{"formula": "rutile TiO2", "sg": "P42/mnm", "case": "Al on Ti's site next to interstitial H, charge 0, C1 symmetry, atom: the defect's H, with 1 O and 1 Ti as neighbours", "xc": "DFT-r2SCAN", "remark": "the perfect host has unstable modes in r2SCAN", "∠O–H–Ti [°]": 65, "H···A distance (A = nearest acceptor faced by O–H, here O) [Å]": 2.14, "O···O distance to the nearest acceptor that the O–H bond points toward [Å]": 3.11, "∠O–H···O (nearest acceptor faced by O–H) [°]": 172}